First-principles data

HSE06 on r2SCAN geometries predicts that an In atom (bonded to 6 O at 2.06 to 2.37 Å) in amorphous multicomponent oxide with In, Ga and Zn cations in a mole ratio of 2:3:1 (sample 3, generated by quenching, no defect introduced) (remark: such values missed their lab check, which had only other elements; a learned potential made the glass; the sign means little, as η is near 1) has a QCC C_Q for In-115 of -217 MHz.

HSE06-D3//r2SCAN+rVV10 predicts that pyridine adsorbed on fluorinated anatase TiO2(001), with 4.7 terminal F per nm² (molecularly adsorbed at 0.78 per nm²) (remark: not checked against measurements; the real surface's reconstruction is left out) has an adsorption energy (negative if bound) of -1.32 eV.